Calculated properties

Q: What does PBE give for CeFeSi2 (Cmcm)?
A: The total magnetic moment per atom is 0.00 μ_B/atom.